C14H12BrNO4 (C2) | r2SCAN+rVV10 shifted to the HSE06 gap | index of refraction at 14° to the a-axis for a wavelength of 589 nm 1.58 | refractive index at 589 nm for light polarized along b 1.87 | principal index of refraction at λ = 589 nm with vibration direction 29° from c 1.92
Ca8P5H (I-4) | DFT-r2SCAN | energy spacing of the two uppermost valence bands 0.00 eV
NH4AgMoSe4 (P1) | r2SCAN+rVV10 shifted to the HSE06 gap | long-wavelength refractive index 2.87 | electronic contribution to the dielectric constant 8.25 | 589 nm refractive index 3.16 | zero-frequency electronic birefringence Δn(0) 0.074 | Δn(589 nm) 0.627 | direct-transition absorption onset at α = 1 × 10⁴ cm⁻¹ 1.74 eV
BaMnP (P4/nmm) | r2SCAN+rVV10 | E_form -0.93 eV per atom
SrTi2F10 (C2/c) | DFT-r2SCAN | elastic stiffness constant C46 -5.2 GPa
ordered Zr0.5Ti0.5C (R-3m) | DFT-r2SCAN | V/N 11.6 Å^3/atom
MnTcBr6 (P-31m) | r2SCAN+U+rVV10 | E_form -0.81 eV per atom
BaPt4P6 (C2/c) | DFT-r2SCAN | distance between nearest phosphorus atoms 2.21 Å | minimum Pt–P interatomic distance 2.37 Å | minimum Ba–Pt interatomic distance 2.84 Å
Ti2Cr4Si3C3 (C2/c) | DFT-r2SCAN | Fermi-level DOS projected onto Ti 3d orbitals (per eV per Ti atom) 0.64 | Fermi-level DOS projected onto Cr 3d orbitals (per eV per Cr atom) 0.86 | Fermi-level DOS projected onto Si 3p orbitals (per eV per Si atom) 0.14 | Fermi-level DOS projected onto C 2p orbitals (per eV per C atom) 0.059
Ag3CuS2 (I41/a) | DFT-r2SCAN | DOS effective mass m_d* of the conduction band 0.55 m_e | 300 K effective density of conduction-band states N_C 1e+19 cm⁻³ | energy distance from the lowest conduction band to the next 0.00 eV | effective mass (holes) 1.3 m_e | m_dh* 5.9 m_e | valence band effective density of states N_v at 300 K 3.6e+20 cm⁻³
Mg8RhZn2 (C2/m) | DFT-r2SCAN | E_form -0.15 eV per atom
Ca2GeSe3 (Immm) | r2SCAN+rVV10 | modulus of the germanium nuclear quadrupole coupling e²Qq/h 4.50 MHz | position of the highest-frequency peak in the germanium NQR spectrum 0.719 MHz